Calculated properties

* RbMgCrCl₆ (space group P312, #149), magnetic ordering: ferromagnetic: r2SCAN meta-GGA enthalpy of formation -1.90 eV per atom
* AuTaH₆ (space group R3̄m, #166): rSCAN (remark: doubtful: it includes the strain energy of another functional's geometry) enthalpy of formation 0.44 eV per atom
* RhCo₃Ni₂ (space group Amm2, #38): SevenNet-0 (machine-learned potential) enthalpy of formation 0.04 eV per atom
* NaBeAs (space group P4/nmm, #129): r2SCAN meta-GGA enthalpy of formation -0.52 eV per atom